Simulation summary

DFT-r2SCAN predicts that PbSeO4 in P21/c has an energy separation between the two highest valence bands of 0.01 eV.